Ag$_{8}$Sc [I4/mmm, #139]
functional: PET-OMat-S (machine-learned potential)
bulk elastic modulus: 87 GPa

Pd$_{6}$Ti$_{2}$HfMg$_{3}$ [Cmmm, #65]
functional: MACE-MPA-0 (machine-learned potential)
bulk elastic modulus: 85 GPa